Calculated properties

We ran r²SCAN on Ni8Co4Mn (space group C2/m) and found that its volume is 10.8 Å³ per atom.

We ran HSE on a V_{Cu}^{0} center (next to 6 Cu and 6 Zn) in Zn4Cu7Ni (space group P-1) (24-atom cell) and found that its density of states within about 0.4 eV of the Fermi level is 0.248 states/eV per atom.

We ran r2SCAN+D3(BJ)-ATM on Sn2AuPdLa (space group P21/m) and found that its volume is 23.2 Å³ per atom.

When the (010) SnIrSe surface (space group P21/c) (9.5 Å film) is calculated with r²SCAN, the surface energy is 1.18 J/m².

When AuPt3 (space group Pm-3m) is calculated with r2SCAN+SOC (remark: doubtful: it includes the strain energy of another functional's geometry), the energy of mixing from Pt and Au in the Fm-3m structure is 52.80 meV/atom.

When a (0001) slab of MnCr2 (about 12 Å thick ({111} on the underlying cubic axes), with Mo for the outermost Cr) is calculated with GGA-PBEsol, the work function is 3.81 eV.

We ran r2SCAN+SOC on a neutral Ti vacancy in Ti2TaSn (space group P42/mmc) (32-atom cell) and found that its density of states within about 0.4 eV of the Fermi level is 1.220 states/eV per atom.

We ran GGA-PBEsol on NbW3Mo2 (space group Imma) and found that its energy of formation is -0.07 eV per atom.

We ran GGA-PBEsol on the (11-20) Zn2HgBeS4 surface (space group R3m) (3.8 Å film) and found that its electron affinity is 3.74 eV.

When a Sn_{Ga} center (site 3 of 3) in ordered In0.5Ga0.5P (space group P-4m2) (1 in 8) is calculated with MACE-MPA-0 (machine-learned potential), the substitution energy is 0.98 eV.

We ran r²SCAN on ordered Ca2Pt4Al2.5Ga0.5Si (space group Cmm2) (far pair) and found that its density of states within about 0.4 eV of the Fermi level is 0.441 states/eV per atom and its interaction energy of the pair (negative for attraction) is 0.002 eV.

When a C_{i}^{0} center in CuAu6 (space group P4/mmm) (28-atom cell, Cu-rich) is calculated with GGA-PBEsol (remark: doubtful), the defect formation energy is 3.45 eV.

We ran SevenNet-0 (machine-learned potential) on CrTi2Si2 (space group P4/mbm) and found that its bulk modulus is 168 GPa.

We ran r²SCAN on As substituting for Se (site 1 of 8) in Cd7ZnSe8 (space group Cm) (1 in 16) and found that its lattice constant a is 29.21 Å, its lattice constant b is 4.244 Å, its lattice constant c is 7.475 Å, its mean distance from the doped site to its 4 nearest neighbours is 2.565 Å and its change in volume per atom is -0.181 %.

We ran HSEsol+SOC on Bi substituting for As in CdSiPAs (space group I212121) (10% Bi) and found that its calculated widest gap near the Fermi level is 1.502 eV and its calculated gap between filled and empty levels is 1.502 eV.

When Sn2Hg3Cs2S8 (space group P-1) is calculated with HSE, the calculated widest gap near the Fermi level is 2.683 eV and the calculated gap between filled and empty levels is 2.683 eV.

When Ni5PdPtFe (space group P4/mmm) is calculated with GAM, the density of states within about 0.4 eV of the Fermi level is 1.090 states/eV per atom, the spin polarisation near the Fermi level is -64.82 % and the largest spin moment on one atom is 3.052 μB.

When a V_{Cs}^{0} center in AgRbCsSb (space group P21/m) (32-atom cell, from the pure elements) is calculated with HSE (remark: doubtful: it includes the strain energy of another functional's geometry), the defect formation energy is 1.60 eV.

When a V_{N}^{0} center (site 3 of 4) in Zr6HfN7 (space group C2/m) (28-atom cell, from the pure elements) is calculated with SevenNet-l3i5 (machine-learned potential), the defect formation energy is 3.17 eV.

We ran HISS+SOC on the (010) Zr3ScY2N6 surface (space group C2/m) (4.9 Å film) and found that its work function is 2.54 eV.

We ran r²SCAN on Cu2Au8Mn (space group C2/m) and found that its lowest optical phonon at the zone centre (negative if imaginary) is 49.40 cm⁻¹.

When NiMg2Br6 (space group C2/m) is calculated with r2SCAN+rVV10, the largest spin moment on one atom is 1.552 μB.

When the (11-20) Pd2ZrBaSb2 surface (space group P-3m1) (9.1 Å film) is calculated with LDA, the work function is 3.81 eV.

We ran r²SCAN on Hg2Ca3AsP3 (space group Cm) and found that its volume is 22.7 Å³ per atom.

When a N_{Ge} center (site 1 of 2) in ordered Ge0.375Si0.625 (space group I-42m) (1 in 12) is calculated with r²SCAN, the calculated gap between filled and empty levels is 0.000 eV.

We ran GGA-PBEsol on ordered Cd0.5Zn0.5Si0.5Ge0.5As2 (space group I-4) and found that its hole mass (harmonic mean over directions) is 0.083 m_e, its shear modulus (Hill average) is 35.21 GPa, its Young's modulus (Hill average) is 89.90 GPa, its elastic constant C11 is 100.7 GPa, its elastic constant C12 is 50.22 GPa and its elastic constant C13 is 52.03 GPa.

We ran WC on ZnCaSO (space group Pmm2) and found that its mean electron mass is 0.35 electron masses.

We ran rVV10 on a C_{S} center in 2H-tantalum(IV) sulfide (1 in 16) and found that its density of states within about 0.4 eV of the Fermi level is 0.498 states/eV per atom.

When a S_{Se} center (site 2 of 4) in Mo3TiSe4Te4 (space group P3m1) (1 in 12) is calculated with r2SCAN+rVV10, the substitution energy is -0.31 eV.

We ran TM on the (10-10) surface of CrIr2 (space group P-62m) (12.4 Å film) and found that its density of states within about 0.2 eV of the Fermi level is 1.034 states/eV per atom, its spin polarisation near the Fermi level is 10.60 % and its largest spin moment on one atom is 2.568 μB.

We ran SevenNet-l3i5 (machine-learned potential) on Sn2Pt2MnLi (space group P-4m2) and found that its elastic Debye temperature is 172.6 K.

We ran GGA-PBEsol on a Mg_{Ca} center in In9LaCa2 (space group P4/mmm) (1 in 4) and found that its substitution energy is 1.36 eV.